First-principles data

* single Ru adatom on Ta(110) with Ti in a quarter of its top layer: RPBE (remark: the same calculation in r2SCAN+rVV10 missed its lab check on metal adatoms; the added element's arrangement is assumed) energy of adsorption from the free atom (negative for stable adsorption) -6.480 eV
* single Mo adatom on W(110) with Zn in a quarter of its top layer: DFT (PBEsol) (remark: the same calculation in r2SCAN+rVV10 missed its lab check on metal adatoms; the added element's arrangement is assumed) energy of adsorption from the free atom (negative for stable adsorption) -6.181 eV
* a single Au adatom on Si(100)-(2×1), with one Cl on each dimer atom: r2SCAN+rVV10 (remark: this method missed its lab check on metal adatoms; it lies within the top layers, so is no ordinary adatom) energy of adsorption from the free atom (negative for stable adsorption) -1.965 eV
* lone Ru ad-atom on Ag(110): r2SCAN+rVV10 (remark: this method missed its lab check on metal adatoms; the adatom is metastable, as it's lower once it enters or rearranges the surface) energy of adsorption from the free atom (negative for stable adsorption) -3.567 eV
* lone W ad-atom on Ru(10-10): r2SCAN+rVV10 (remark: this method missed its lab check on metal adatoms; the slab's magnetism may be an artefact) energy of adsorption from the free atom (negative for stable adsorption) -6.993 eV
* single Ru adatom on Cu(100) with Mn in a quarter of its top layer: DFT (PBEsol) (remark: the same calculation in r2SCAN+rVV10 missed its lab check on metal adatoms; functionals disagree on its spin; the added element's arrangement is assumed) energy of adsorption from the free atom (negative for stable adsorption) -5.250 eV
* single Ru adatom on Mo(110) with Ge in a quarter of its top layer: RPBE (remark: the same calculation in r2SCAN+rVV10 missed its lab check on metal adatoms; the added element's arrangement is assumed) energy of adsorption from the free atom (negative for stable adsorption) -5.012 eV
* lone Ir adatom on 1.5% biaxially compressed Ti(0001): DFT (PBEsol) (remark: the same calculation in r2SCAN+rVV10 missed its lab check on metal adatoms; the program warned about an electronic state) energy of adsorption from the free atom (negative for stable adsorption) -9.276 eV
* single Mo adatom on Co(0001) with Ta in a quarter of its top layer: RPBE (remark: the same calculation in r2SCAN+rVV10 missed its lab check on metal adatoms; the added element's arrangement is assumed) energy of adsorption from the free atom (negative for stable adsorption) -4.539 eV
* a single Rh adatom on Rh(111) with Pd in a quarter of its top layer: DFT (PBEsol) (remark: the same calculation in r2SCAN+rVV10 missed its lab check on metal adatoms; functionals disagree on its spin; the added element's arrangement is assumed) energy of adsorption from the free atom (negative for stable adsorption) -5.018 eV
* a single Ru adatom on bare α-Al2O3(0001): r2SCAN+rVV10 (remark: this method missed its lab check on metal adatoms; functionals disagree on its spin) energy of adsorption from the free atom (negative for stable adsorption) -1.844 eV
* single Ir adatom on the Ir_0.75Ni_0.25 surface alloy on Ir(111) (alloyed in the top layer only): DFT (PBEsol) (remark: the same calculation in r2SCAN+rVV10 missed its lab check on metal adatoms; the added element's arrangement is assumed) energy of adsorption from the free atom (negative for stable adsorption) -6.607 eV
* lone F ad-atom on Pd(111): r2SCAN+rVV10 (remark: not checked against measurements; the slab's magnetism may be an artefact) energy of adsorption from the free atom (negative for stable adsorption) -3.388 eV
* a single Rh adatom on bare wurtzite ZnO(10-10): rev-vdW-DF2 (remark: the same calculation in r2SCAN+rVV10 missed its lab check on metal adatoms) energy of adsorption from the free atom (negative for stable adsorption) -2.546 eV
* Cu adatom on bare ZrN(100): RPBE (remark: the same calculation in r2SCAN+rVV10 missed its lab check on metal adatoms; the program warned about an electronic state) energy of adsorption from the free atom (negative for stable adsorption) -1.837 eV
* single Rh adatom on bare CoSi2(111), ending in a Si-Co-Si trilayer: rev-vdW-DF2 (remark: the same calculation in r2SCAN+rVV10 missed its lab check on metal adatoms) energy of adsorption from the free atom (negative for stable adsorption) -6.762 eV